DFT results

* Cd4STe3 in I-42m: r²SCAN (remark: doubtful) ε_s 10.7
* Cl5CsK4 in Immm, on the lattice of CsRb4Cl5: r²SCAN ε_s 8.6
* AsMgPSi in I2_12_12_1: r²SCAN ε_s 10.5
* Zr2TiPt3GeSi2 in Imm2, +1.5% shear strain between [010] and [001]: PBEsol ε_s 21.6
* Ba2AlNbO6 in Fm-3m, +2% uniaxial strain along [111]: PBEsol ε_s 28.7
* AsN4PSr in Cc: r²SCAN ε_s 10.6
* BrIOSr2 in Ima2: r²SCAN ε_s 10.7
* Cd2SeTe3Zn2 in P-4m2: PBEsol (remark: doubtful) ε_s 12.5
* 2H-silicon carbide in P6_3mc, +2.25% shear strain between [11-20] and [1-100]: PBEsol ε_s 10.7 [experiment: unstrained SiC (phase not stated): static permittivity 9.72 (300 K)]
* α-quartz silica: PBEsol ε_s 4.7 [experiment: static permittivity 4.68 (quartz, single crystal)]
* F7K3Zn2 in I4/mmm, +0.8% biaxial strain in the (100) plane: r²SCAN ε_s 7.7
* N3Sr3Ta in Cmcm, on the lattice of Ca3TaN3: PBEsol (remark: doubtful) ε_s 15.1